* triclinic Pt3Ge2Si2 (space group P-1): HSE06 density of states within about 0.4 eV of the Fermi energy 0.244 states/eV per atom